Sc2NiAg [P4/mmm] was studied in hybrid DFT (HSE06), where its DOS within ~0.2 eV of E_F equals 0.569 states/eV per atom, its average v_F equals 6.007 10⁵ m/s, its isotropic shear modulus μ (Hill approximation) equals 38.11 GPa, its Young's modulus (Voigt–Reuss–Hill average) equals 100.9 GPa, its C11 equals 162.6 GPa and its C12 equals 53.70 GPa. Within AM05, LaTi2Zn [P4mm] is found to have a DOS within ~0.2 eV of E_F of 1.153 states/eV per atom and an average v_F of 2.880 10⁵ m/s.